C$_{15}$H$_{18}$BrNO$_{4}$S in No. 4 by r²SCAN+rVV10 => hole effective mass along [010] 2.0 m₀
titanium vanadium oxide Ti$_{4}$VO$_{8}$ in No. 1 by r²SCAN+U => effective mass of holes at an angle of 8° to [101] 3.0 m₀, effective mass of holes at an angle of 9° to [011] 8.9 m₀
O10 Te1 V2 Zn3 in No. 14 by r²SCAN => hole mass 17° off the bc-plane normal 2.5 m₀, hole effective mass along [010] 5.3 m₀, hole effective mass m$_{h}$* at 17° from [001] 6.1 m₀
potassium cobalt selenide KCo$_{2}$Se$_{3}$ in No. 11 by r²SCAN => hole effective mass m$_{h}$* at 8° from [001] 1.1 m₀, hole effective mass along [010] 2.0 m₀, hole mass 8° off the bc-plane normal 9.2 m₀
As1 Li3 Mn1 O6 in No. 5 by r²SCAN+U => hole effective mass at 12 degrees from the direction perpendicular to the ab plane 6.2 m₀, hole effective mass along [010] 8.8 m₀, effective mass of holes at 12° to the a-axis 22 m₀
Dy3CuSiS7 in P63 by r²SCAN => hole effective mass in the ab plane 1.1 m₀, c-axis hole mass m$_{h}$,c 4.2 m₀
Cd1 Ge2 P4 Zn1 in No. 82 by r²SCAN => hole effective mass in the ab plane 0.48 m₀, c-axis hole mass m$_{h}$,c 0.42 m₀
Ba5(AsO4)2(SO4)S in Pm by r²SCAN => hole effective mass along [010] 0.52 m₀
Fe2 H1 K1 O12 Se4 in No. 3 by r²SCAN+U => effective mass of holes at 13° to the a-axis 4.3 m₀, hole effective mass at 13 degrees from the direction perpendicular to the ab plane 6.6 m₀, hole effective mass along [010] 19 m₀
CsScS2 in R-3m by r²SCAN+rVV10 => hole effective mass in the ab plane 0.57 m₀, c-axis hole mass m$_{h}$,c 5.4 m₀
K1 Mn1 O6 Te1 in No. 149 by r²SCAN => hole effective mass in the ab plane 1.6 m₀, c-axis hole mass m$_{h}$,c 21 m₀
thallium chromium rhodium oxide TlCr$_{2}$RhO$_{8}$ in No. 164 by r²SCAN => hole effective mass in the ab plane 1.3 m₀
Ba1 F22 Nb2 Xe5 in No. 69 by r²SCAN => hole effective mass along [010] 3.0 m₀, hole eff. mass (a direction) 3.0 m₀
Ga1 P1 Se4 in No. 112 by r²SCAN+rVV10 => hole effective mass in the ab plane 1.1 m₀, c-axis hole mass m$_{h}$,c 1.2 m₀
sodium thulium scandium telluride Na$_{4}$Tm$_{3}$ScTe$_{8}$ in No. 166 by r²SCAN+rVV10 => hole effective mass in the ab plane 0.34 m₀, c-axis hole mass m$_{h}$,c 2.7 m₀
rubidium cobalt oxide Rb$_{8}$Co$_{3}$O$_{8}$ in No. 12 by r²SCAN+U => hole effective mass m$_{h}$* at 2° from [001] 8.2 m₀
SrAg2HgBr6 in R3 by r²SCAN+rVV10 => hole effective mass in the ab plane 1.6 m₀, c-axis hole mass m$_{h}$,c 1.2 m₀
F7 I1 Pb4 in No. 63 by r²SCAN => c-axis hole mass m$_{h}$,c 0.62 m₀, hole eff. mass (a direction) 0.73 m₀
Cu1 O5 Se1 in No. 14 by r²SCAN => hole mass 6° off the bc-plane normal 3.6 m₀, hole effective mass m$_{h}$* at 6° from [001] 8.1 m₀, hole effective mass along [010] 9.8 m₀
rubidium indium iodide Rb$_{5}$InI$_{6}$ in No. 12 by r²SCAN+rVV10 => effective mass of holes at an angle of 8° to [101] 2.9 m₀, effective mass of holes at an angle of 8° to [10−1] 6.5 m₀, hole effective mass along [010] 18 m₀
barium cadmium gallium fluoride BaCdGaF$_{7}$ in No. 15 by r²SCAN => hole mass 3° off the bc-plane normal 21 m₀, hole effective mass along [010] 43 m₀
barium manganese fluoride BaMnF$_{6}$ in No. 166 by r²SCAN+U => hole effective mass in the ab plane 3.7 m₀, c-axis hole mass m$_{h}$,c 11 m₀
rubidium yttrium plutonium sulfide Rb$_{2}$Y$_{2}$PuS$_{6}$ in No. 12 by r²SCAN+rVV10 => hole effective mass along [010] 1.5 m₀, hole eff. mass (a direction) 1.8 m₀
Rb3NdDy2S6 in C2/m by r²SCAN+rVV10 => hole effective mass along [010] 0.64 m₀, hole eff. mass (a direction) 0.64 m₀, effective mass of holes along c* 4.2 m₀
Ga4 Hg1 P4 Se1 in No. 160 by r²SCAN => hole effective mass in the ab plane 0.73 m₀, c-axis hole mass m$_{h}$,c 14 m₀
Lu4O4Se3 in Amm2 by r²SCAN => hole effective mass along [010] 0.29 m₀, hole eff. mass (a direction) 0.78 m₀, c-axis hole mass m$_{h}$,c 2.6 m₀
beta-antimony tribromide by r²SCAN+rVV10 => c-axis hole mass m$_{h}$,c 1.4 m₀, hole effective mass along [010] 1.5 m₀, hole eff. mass (a direction) 4.8 m₀
thallium copper vanadium oxide TlCu$_{5}$V$_{3}$O$_{13}$ in No. 2 by r²SCAN => effective mass of holes at 2° to the a-axis 6.0 m₀, hole effective mass m$_{h}$* at 5° from [001] 39 m₀
potassium carbonate in No. 14 by r²SCAN => effective mass of holes at 3° to the a-axis 4.4 m₀, hole effective mass along [010] 6.3 m₀
Ba3 Cl4 F4 Sr1 in No. 99 by r²SCAN => hole effective mass in the ab plane 5.0 m₀, c-axis hole mass m$_{h}$,c 26 m₀
CaPb2SnSe4 in P2/m by r²SCAN+rVV10 => hole effective mass along [010] 0.090 m₀, hole mass 14° off the bc-plane normal 0.097 m₀, hole effective mass m$_{h}$* at 14° from [001] 0.10 m₀
C6H8FNO2 in P41 by r²SCAN+rVV10 => hole effective mass in the ab plane 20 m₀, c-axis hole mass m$_{h}$,c 14 m₀